According to DFT (r2SCAN), the lithium tantalum oxide LiTa₆O₁₅ [Pmc2₁] has an elastic shear modulus of 81.1 GPa, a tensile modulus of 211 GPa, a Poisson's coefficient ν of 0.30, a ρ of 7.57 g/cc, a bulk modulus of elasticity of 177 GPa and an A^U of 2.0.
According to DFT (r2SCAN), Ag2Ir3O8 [C2/m] has an elastic shear modulus of 24.9 GPa, a tensile modulus of 67.9 GPa, a Poisson's coefficient ν of 0.37, a ρ of 8.98 g/cc, a bulk modulus of elasticity of 49.5 GPa and an A^U of 14.
According to r²SCAN+rVV10, CH4O7P2Pu [P-1] has an elastic shear modulus of 32.3 GPa, a tensile modulus of 82.0 GPa, a Poisson's coefficient ν of 0.27, a ρ of 4.50 g/cc, a bulk modulus of elasticity of 56.4 GPa and an A^U of 0.76.
According to DFT (r2SCAN), the Mg-Rh-Ir-Sn compound Mg₄RhIrSn₂ [P-6m2] has an elastic shear modulus of 46.3 GPa, a tensile modulus of 120 GPa, a Poisson's coefficient ν of 0.29, a ρ of 6.82 g/cc, a bulk modulus of elasticity of 92.1 GPa and an A^U of 0.33.